crystal; space group; case; functional; remark; surface energy per unit area [J/m²]
Ni2Si (dinickel silicide); Pnma, no. 62; (100)-oriented surface, film thickness 4.9 Å; revPBE; doubtful: it includes the strain energy of another functional's geometry; 1.9
WAl2; Cmmm; (100) surface, 7.3 Å film; PBE; doubtful: it includes the strain energy of another functional's geometry; 1.7
quartz-type germanium oxide; -; (0001)-oriented surface, film thickness 9.5 Å; rigid-ion Morse (force field); -; 1.2
LaAgSb2; P4/nmm, no. 129; (100)-oriented surface, film thickness 8.8 Å; PBEsol; -; 1.0